Calculated properties

According to rev-vdW-DF2, (CH3)3CNH2* on hfac-precovered Ir(111) (1.9 hfac/nm²) (1.61 nm² cell, hfac: hexafluoroacetylacetonate) has a d_min(N–Ir), adsorbate N to surface Ir of 2.16 Å, a longest C–C bond in the adsorbed species of 1.54 Å and an adsorbate C–N bond length of 1.52 Å.